Simulation summary

Formula, Symmetry, Method, Result
Ca10O25V6, P-6, r2SCAN, electron effective mass 26.00 electron masses
Sb5Ti10V, I422, r2SCAN, "sizes of spin moments (with spin-orbit coupling, V) 1.14 μB"